{"formula": "electron-impact ion-pair formation from gas-phase CrO2Cl giving CrOCl⁺ and O⁻", "xc": "ωB97M-V//ωB97X-D3(BJ)", "remark": "not checked against measurements; unsure, as CCSD(T) disagrees; a ground state's spin is unsure", "thermochemical onset at 0 K [eV]": 11.99}
{"formula": "gas-phase dissociative ionization e⁻ + WO2(NMe2)2 → WO2(NMe2) + NMe2⁺ + 2 e⁻", "xc": "ωB97M-V//ωB97X-D3(BJ)", "remark": "not checked against measurements; a ground state's spin is unsure; the ion is taken intact, though it has a lower isomer", "thermochemical onset at 0 K [eV]": 12.60}